First-principles data

At the r2SCAN molecular dynamics level, one impact of a neutral 50 eV Xe atom on Si(100)-(2×1) surface with all dimers doubly occupied by Cl (one per dimer atom) (θ = 0°, impact point 0.1 Å from the uppermost Si atom, impact parameter 0.75 Å to an Cl at +1.9 Å and 0.10 Å to an Si at 0 Å relative to the top, T_s = 0 K) (remark: not checked against measurements; one trajectory, not a mean) shows an outgoing kinetic energy of the scattered xenon projectile of 1.45 eV, a Xe energy retention on reflection of 2.9 %, an outgoing angle of the reflected xenon atom with respect to the surface normal of 11 deg and a θ_scat of reflected Xe (measured from the incident direction) of 169 deg.